monoclinic ZrGe2Si3N8 [Pm]
functional: r2SCAN
remark: doubtful: it includes the strain energy of another functional's geometry
energy of mixing from Ge3Si3N8 and Zr3Si3N8 in the Pm structure: 29.57 meV/atom